{"compound": "wurtzite AlN", "space_group": "P63mc", "system": "point defect Ca_Al, charge 0, spin 1/2, about Cs symmetry, nucleus: Al with 4 N at 1.87 to 1.90 Å, 4.53 Å from the atom with the most spin, mean of 2 alike", "method": "r2SCAN on HSE06 geometries", "quadrupole coupling constant CQ(²⁷Al) [MHz]": -2.56, "site spin magnetisation (Voronoi-cell integration) [electrons]": 0.005}
{"compound": "theta-Al2O3", "system": "Ga_Al–Mg_Al center, charge +1, spin 1, on the Al site with 4 O at a mean 1.77 Å and the Al site with 6 O at a mean 1.93 Å, about C1 symmetry, nucleus: Al with 4 O at 1.73 to 1.83 Å, 1.83 Å from the atom with the most spin", "method": "HSE06", "quadrupole coupling constant CQ(²⁷Al) [MHz]": 10.1, "asymmetry parameter η": 0.38, "site spin magnetisation (Voronoi-cell integration) [electrons]": -0.003, "PAW-sphere s spin population of the atom [electrons]": -0.003, "p-projected spin magnetization within the atom's PAW sphere [electrons]": -0.005, "d-orbital spin population in the atom's PAW sphere [electrons]": 0.001}